Computed values

ωB97X-D3(BJ) run on vapor-phase ligand metathesis of NbBr5 with BCl3 giving NbBr4Cl and BBrCl2 finished: first reactant's reacting Nb–Br bond length = 2.45 Å, Mayer bond index for the Nb-Br bond that reacts in the first reactant = 1.16, first reactant's Hirshfeld charge on niobium = 0.61 e, separation between the B and Cl atoms of the second reactant's reacting bond = 1.74 Å, Mayer bond order of the reacting B-Cl bond in the second reactant = 1.33, Hirshfeld charge of the boron atom in the second reactant = 0.16 e